Computed values

At the HSE06 on r2SCAN geometries level, InGaZnO4 (R3m) with Lu on 11.1% of the Ga sites (1.4×10²¹ cm⁻³) (crystal with Ga and Zn in separate layers, periodic array of neutral dopants, at the undoped r2SCAN lattice, no spin-orbit coupling) (remark: not checked against measurements) shows an electron–dopant scattering potential (rms matrix element × cell volume) for states 0.73 Å⁻¹ apart and 1.51 eV from the band edge of 46 eV Å³.
At the LAK on r2SCAN geometries level, InN:O (P6₃mc) with [O] = 4.5×10²⁰ cm⁻³ (1.39% of N sites) (periodic array of neutral dopants, at the undoped r2SCAN lattice, no spin-orbit coupling) (remark: not checked against measurements) shows an electron–dopant scattering potential (rms matrix element × cell volume) for states 0.37 Å⁻¹ apart and 0.90 eV from the band edge of 52 eV Å³.
According to LAK on r2SCAN geometries, cubic ZnS (F-43m) with Cl on 1.56% of the S sites (4.0×10²⁰ cm⁻³) (periodic array of neutral dopants, at the undoped r2SCAN lattice, no spin-orbit coupling) (remark: not checked against measurements) has an electron–dopant scattering potential (rms matrix element × cell volume) for states 0.51 Å⁻¹ apart and 0.81 eV from the band edge of 140 eV Å³.
At the LAK on r2SCAN geometries level, GaN (P63mc) with Y on 6.25% of the Ga sites (2.7×10²¹ cm⁻³) (periodic array of neutral dopants, at the undoped r2SCAN lattice, no spin-orbit coupling) (remark: not checked against measurements) shows an electron–dopant scattering potential (rms matrix element × cell volume) for states 0.61 Å⁻¹ apart and 1.21 eV from the band edge of 39 eV Å³.
At the LAK on r2SCAN geometries level, titanium-doped Ga2O3 in the α (R-3c) phase (Ti on 6.25% of Ga sites, 2.6×10²¹ Ti atoms per cm³) (periodic array of neutral dopants, at the undoped r2SCAN lattice, site symmetry 1, no spin-orbit coupling) (remark: not checked against measurements; another form is close in energy, and other methods may prefer it) shows an electron–dopant scattering potential (rms matrix element × cell volume) for states 0.86 Å⁻¹ apart and 1.91 eV from the band edge of 24 eV Å³.
According to TASK on r2SCAN geometries, α-Ga2O3 (R-3c) with In on 3.12% of the Ga sites (1.3×10²¹ cm⁻³) (periodic array of neutral dopants, at the undoped r2SCAN lattice, no spin-orbit coupling) (remark: not checked against measurements) has an electron–dopant scattering potential (rms matrix element × cell volume) for states 0.70 Å⁻¹ apart and 1.31 eV from the band edge of 15 eV Å³.
At the TASK on r2SCAN geometries level, crystalline InGaZnO4 (R3m) at a substitutional Ce doping level of 1.4×10²¹/cm³ (Zn-site fraction 11.1%) (crystal with Ga and Zn in separate layers, periodic array of neutral dopants, at the undoped r2SCAN lattice, no spin-orbit coupling) (remark: not checked against measurements) shows an electron–dopant scattering potential (rms matrix element × cell volume) for states 0.73 Å⁻¹ apart and 1.51 eV from the band edge of 11 eV Å³.
According to TASK on r2SCAN geometries, ZnO:Ca (P6₃mc) with [Ca] = 5.9×10²⁰ cm⁻³ (1.39% of Zn sites) (periodic array of neutral dopants, at the undoped r2SCAN lattice, no spin-orbit coupling) (remark: not checked against measurements) has an electron–dopant scattering potential (rms matrix element × cell volume) for states 0.40 Å⁻¹ apart and 0.54 eV from the band edge of 59 eV Å³.
At the LAK on r2SCAN geometries level, MgZnO2 (Pmc2₁) containing 6.6×10²⁰ cm⁻³ Si dopants on Zn sites (Si occupancy of 3.12% of the Zn sites) (ordered alloy, periodic array of neutral dopants, at the undoped r2SCAN lattice, no spin-orbit coupling) (remark: not checked against measurements) shows an electron–dopant scattering potential (rms matrix element × cell volume) for states 0.56 Å⁻¹ apart and 0.78 eV from the band edge of 110 eV Å³.
According to r²SCAN, O-substituted 3C-SiC (F-43m) at a doping level of 1.5×10²¹ atoms/cm³ (3.12% of C lattice positions) (periodic array of neutral dopants, at the undoped r2SCAN lattice, site symmetry 3m, no spin-orbit coupling) (remark: not checked against measurements; another form is close in energy, and other methods may prefer it) has an electron–dopant scattering potential (rms matrix element × cell volume) for states 1.44 Å⁻¹ apart and 0.00 eV from the band edge of 140 eV Å³.
At the LAK on r2SCAN geometries level, GaN (P63mc) with As on 6.25% of the N sites (2.7×10²¹ cm⁻³) (periodic array of neutral dopants, at the undoped r2SCAN lattice, no spin-orbit coupling) (remark: not checked against measurements) shows an electron–dopant scattering potential (rms matrix element × cell volume) for states 0.61 Å⁻¹ apart and 1.21 eV from the band edge of 55 eV Å³.
At the r²SCAN level, silicon-doped Ga2O3 in the α (R-3c) phase (Si on 3.12% of Ga sites, 1.3×10²¹ Si atoms per cm³) (periodic array of neutral dopants, at the undoped r2SCAN lattice, no spin-orbit coupling) (remark: not checked against measurements) shows an electron–dopant scattering potential (rms matrix element × cell volume) for states 0.70 Å⁻¹ apart and 1.31 eV from the band edge of 19 eV Å³.
At the TASK on r2SCAN geometries level, ZnSe (F-43m) with a substitutional aluminum concentration of 1.4×10²¹ cm⁻³ (6.25% of the zinc sublattice) (periodic array of neutral dopants, at the undoped r2SCAN lattice, no spin-orbit coupling) (remark: not checked against measurements) shows an electron–dopant scattering potential (rms matrix element × cell volume) for states 1.11 Å⁻¹ apart and 1.25 eV from the band edge of 8 eV Å³.
At the r²SCAN level, anatase TiO2 (I41/amd) with Ce on 3.12% of the Ti sites (9.1×10²⁰ cm⁻³) (periodic array of neutral dopants, at the undoped r2SCAN lattice, no spin-orbit coupling) (remark: not checked against measurements) shows an electron–dopant scattering potential (rms matrix element × cell volume) for states 0.66 Å⁻¹ apart and 0.12 eV from the band edge of 71 eV Å³.
At the TASK on r2SCAN geometries level, Si3Ge (P-4m2) with C on 1.04% of the Si sites (3.8×10²⁰ cm⁻³) (ordered alloy, periodic array of neutral dopants, site beside 4 Si, at the undoped r2SCAN lattice, site symmetry -42m, no spin-orbit coupling) (remark: not checked against measurements; another form is close in energy, and other methods may prefer it) shows an electron–dopant scattering potential (rms matrix element × cell volume) for states 0.57 Å⁻¹ apart and 0.21 eV from the band edge of 85 eV Å³.
According to HSE06 on r2SCAN geometries, 3C-SiC (F-43m) at a substitutional Pb doping level of 7.6×10²⁰/cm³ (1.56% of C sites) (periodic array of neutral dopants, at the undoped r2SCAN lattice, no spin-orbit coupling) (remark: not checked against measurements) has an electron–dopant scattering potential (rms matrix element × cell volume) for states 1.44 Å⁻¹ apart and 0.00 eV from the band edge of 130 eV Å³.